Calculated properties

Crystal & Space group & Functional & Remark & Energy relative to the composition-weighted average of Zr2InAl and Sc2InAl in their P4/mmm forms [meV per atom] \\
\hline
ZrScInAl & I4/mmm & WC & doubtful: it includes the strain energy of another functional's geometry & 19.34 \\